Computed values

Compound & Space group & Case & Method & Remark & Result \\
\hline
amorphous In-Ga oxide (In:Ga = 2:1) & - & In atom (bonded to 5 O and 1 H; to 6 O without the defect; 2.20 Å from the defect) at an O vacancy holding one H (charge -1; as H on metal; the missing O was bonded to 1 In and 2 Ga; nearest metals Ga at 1.8 Å, Ga at 2.0 Å, In at 2.4 Å, Ga at 2.8 Å and In at 3.1 Å) & HSE06 on r2SCAN geometries & such values missed their lab check, which had only other elements; a learned potential made the glass; it may ionize in a larger cell; metals trap two of the electrons, and in HSE06 such forms are almost never as stable as charge +1 & QCC C_Q for In-115 148 MHz \\
pristine α-Al₂O₃(0001) & - & band of the torsion of CH3 bonded to Si (the lower in wavenumber of 2 such; one mode per cell) at the reacting site after the step SiMe3Cl → SiMe3* + Cl*, slab model with a cell area of 1.4 nm² & rev-vdW-DF2 & such values missed their lab check in r2SCAN+rVV10; other bonds also changed, which the equation doesn't show; the product may have lower forms & harmonic vibrational frequency 296 cm^-1 \\
cubic BN & #216 & substitutional Ti on the B site at a perfect screw dislocation, b = 1/2⟨110⟩, line direction ⟨110⟩, lowest-energy core structure found, one defect per 10.2 Å of line & dielectric-dependent r2SCAN hybrid on r2SCAN geometries & the same calculation in r2SCAN missed its lab check in Si & E_b to the dislocation (q = +1, E_b > 0 attractive) 2.36 eV \\
MgF₂ (bulk) & P42/mnm & etch reaction MgF2(s) + NH3(g) → MgF(NH2)(g) + HF(g) & r2SCAN+rVV10 & - & ΔE_overall per atom removed 5.69 eV \\
short-circuited Mo(110)/wurtzite Al₀.₆₇Sc₀.₃₃N(0001)/Mo(110) capacitor & - & 8 cation planes thick, ordered alloy with zigzag chains of the rarer cation, bcc Mo strained to fit the film, single domain, with 1/3 F added for each outermost cation at its top interface, polarized toward the top interface, at the interface that the polarization points away from & r2SCAN+rVV10 & not checked against measurements & number of contacts from film Sc to electrode Mo, normalized by interface area 15.7 per nm²; minimum distance between Sc in the film and Mo in the electrode 2.75 Å; mean interfacial bond length between film Sc and electrode Mo 3.29 Å \\
adsorbate-free Ge(100) reconstructed p(2×2) with buckled dimers & - & reaction SiH3* → SiH2* + H* (further dissociation; following SiH3(NiPr2) → SiH3* + NiPr2*; the grafted Si is bonded to one Ge of the surface), 1.28 nm² simulation cell & rev-vdW-DF2//r2SCAN+rVV10 & not checked against measurements; a state may be no true minimum & energy of the products relative to the reactants 0.63 eV \\
cubic Pt & #225 & isolated 0.68 nm thick (111) slab, 3 atomic planes, ordered array of 7.5 N adatoms per nm² on the upper surface, at 300 K, current flow in the [101̄] direction & PBEsol + non-self-consistent spin-orbit coupling & not checked against measurements & ballistic-limit G/W (chemical potential shift Δμ = -0.2 eV) 8.34 G₀/nm; ballistic-limit G/W (chemical potential shift Δμ = -0.1 eV) 7.97 G₀/nm; ballistic-limit G/W (chemical potential shift Δμ = +0.1 eV) 7.58 G₀/nm; ballistic-limit G/W (chemical potential shift Δμ = +0.2 eV) 7.70 G₀/nm \\
underdense amorphous InGaZnO₄ of density 5.53 g/cm³ & - & O atom (bonded to 1 In, 1 Ga and 1 Zn; 3.48 Å from the defect) at two interstitial H from a split H2 (charge 0; as one H on metal and a hydroxyl; the metals nearest to either H are Zn at 1.7 Å, Zn at 1.7 Å, Zn at 2.3 Å, Ga at 2.4 Å and Ga at 2.6 Å) & r²SCAN & such values missed their lab check; a learned potential made the glass & ¹⁷O C_Q 5.60 MHz; η_Q 0.44 \\